{"formula": "ordered ZnS₀.₇₅Se₀.₂₅", "sg": "#156", "xc": "Stillinger-Weber (force field)", "second-order elastic constant C44 [GPa]": 26.62, "Poisson's ratio from the Hill-averaged bulk and shear moduli": 0.348, "longitudinal wave speed cL in a polycrystal [km/s]": 5.262, "S-wave velocity of the polycrystalline material [km/s]": 2.543, "ΘD (elastic) [K]": 310.5}
{"formula": "NiAgPI", "sg": "#160", "xc": "PET-OMat-S (machine-learned potential)", "second-order elastic constant C44 [GPa]": 1.92, "Poisson's ratio from the Hill-averaged bulk and shear moduli": 0.430}